| formula | space group | system | theory | remark | result |
|---|---|---|---|---|---|
| tetragonal In1 Se3 Y4 | I4/mmm | - | hybrid DFT (HSE06) | - | DOS within ~0.4 eV of EF 0.240 states/eV per atom |
| antifluorite K2IrBr6 | - | point defect V_Br^{0}, 36-atom supercell | HSE12s | - | DOS within ~0.4 eV of EF 0.747 states/eV per atom |
| β-BiNbO4 | - | point defect Gd_Nb (site 2 of 2), substitution level 1/4 | hybrid DFT (HSE06) | - | energy of substitution 1.95 eV |
| orthorhombic Co1 P1 Te1(100) surface | Pmn21 | film 3.6 angstroms in thickness | PET-OMat-S (machine-learned potential) | - | surface energy γ 0.72 J m-2 |
| orthorhombic Ge1 La1 Pd2 | Pnma | point defect Cd_Pd, substitution level 1/16 | r2SCAN+SOC | - | DOS within ~0.4 eV of EF 0.417 states/eV per atom |
| Zr2Ni4GaSb | P-3m1 | (10-10) surface, 7.1 Å film | DFT-PBEsol | - | work function 3.91 eV |
| trigonal Ag4 Ge2 Sc3 | P31m | point defect V_Ge^{0}, 27-atom host supercell, chemical potentials taken from the elemental phases | PET-OMat-S (machine-learned potential) | - | defect formation enthalpy ΔHf 2.03 eV |
| wolframite-type GaNbO4(001) surface | - | film 9.9 angstroms in thickness | HISS+SOC | - | VBM depth below vacuum 8.68 eV |
| cubic As1 P3 V12 | Fm-3 | - | DFT (r2SCAN) | - | theoretical density 6.510 g/cm³; average nearest-neighbor distance ⟨dNN⟩ 2.368 Å; lattice parameter a 9.264 Å; mean P–neighbor distance (12 nearest neighbors) 2.579 Å; mean As–neighbor distance (12 nearest neighbors) 2.620 Å |
| orthorhombic Al2 As1 Sb1(010) surface | Pmc21 | film 7.2 angstroms in thickness | HISS | - | VBM depth below vacuum 5.40 eV |
| orthorhombic Pb4 S7 Sn3 | Imm2 | - | DFT (r2SCAN) | - | lattice parameter a 4.175 Å; cell parameter along the b axis 5.911 Å; lattice constant c 29.25 Å |
| CdI2-type SiS2 | - | two-dimensional (2D) nanosheet, number of layers: 1 | rMS-RPBEl | - | theoretical minimum vertical band gap 2.471 eV |
| ZrAg5 | C2/m | - | MACE-MPA-0 (machine-learned potential) | - | cell volume per atom 18.7 Å3/atom |
| SrCeI4 | C2/c | (100) surface, 4.2 Å film | DFT-PBEsol | - | spin polarisation near the Fermi level 99.87 %; max. atomic spin moment ms 1.526 Bohr magnetons |
| scheelite-type ScVO4 | - | point defect Ti_V, substitution level 1/8 | DFT (LDA) | doubtful: the moment doesn't fit the electron count, so bands are partly filled on this k-mesh | net spin magnetization integrated over the cell 0.518 Bohr magnetons; max. atomic spin moment ms 0.054 Bohr magnetons |
| orthorhombic Br3 Cl1 Cs2 Hg1 | Immm | - | DFT (r2SCAN) | - | me* 0.56 m₀ |
| cubic Co2 Mn1 Ta1(110) surface | Fm-3m | film 8.3 angstroms in thickness | r2SCAN+rVV10 | - | surface energy γ 3.10 J m-2 |
| hexagonal Cr1 P1 Pd1(10-10) surface | P-62m | film 10.9 angstroms in thickness | HISS | - | total magnetic moment per atom 1.10 μB/atom |
| orthorhombic Ag3 Ca1 Sr1(010) surface | Cmcm | film 13.9 angstroms in thickness | PBEsol+D3(BJ) | doubtful: it includes the strain energy of another functional's geometry | surface energy γ 0.86 J m-2 |
| orthorhombic Cd1 Na2 Sb2 Yb1 | Pmc21 | point defect Ag_Cd, substitution level 1/4 | PBEsol0 | doubtful; 4f moments left out | net spin magnetization integrated over the cell 0.000 Bohr magnetons; max. atomic spin moment ms 0.000 Bohr magnetons |
| alpha-CaF2 | - | point defect Te_Ca, substitution level 1/8 | AM05 | - | net spin magnetization integrated over the cell 2 Bohr magnetons; max. atomic spin moment ms 0.967 Bohr magnetons |
| V5Cr | P63/mmc | - | r2SCAN+rVV10 | - | cell volume per atom 13.2 Å3/atom |
| orthorhombic Ag4 Zn3 Zr2(001) surface | Fmmm | film 20.1 angstroms in thickness | SevenNet-l3i5 (machine-learned potential) | - | surface energy γ 0.83 J m-2 |
| HfVGa | P4/nmm | (100) surface, 9.2 Å film | r2SCAN-L | doubtful: it includes the strain energy of another functional's geometry | surface energy γ 2.29 J m-2 |